Calculated properties

r²SCAN predicts that CaIr₂NbTi (I4̄m2) has a DOS at the Fermi level (SOC included) of 0.56 per eV per atom and a SOC-corrected cohesive energy of 5.86 eV atom⁻¹.